Simulation summary

At the HSE level, bismuth triazide (Bi(N₃)₃) in No. 2 shows a calculated bandgap energy of 2.99 eV.
At the r²SCAN level, AlAg₄Tm in No. 160 (remark: 4f levels left out) shows a calculated bandgap energy of 0.00 eV.
At the GGA-PBE level, MgLi₂B₂F₂ in No. 160 shows a calculated bandgap energy of 0.00 eV.
According to HSE, S₂O₇I₃Cl₃ in No. 1 has a calculated bandgap energy of 2.68 eV.
At the HSE level, Li₆AsI₃ in No. 186 shows a calculated bandgap energy of 2.65 eV.
According to GGA-PBE, MnPbK₄Te₄ in No. 82 has a calculated bandgap energy of 1.41 eV.
According to HSE, GaTlO₂ in No. 122 has a calculated bandgap energy of 3.49 eV.
According to HSE, S₂O₃Cl₄ in No. 2 has a calculated bandgap energy of 3.93 eV.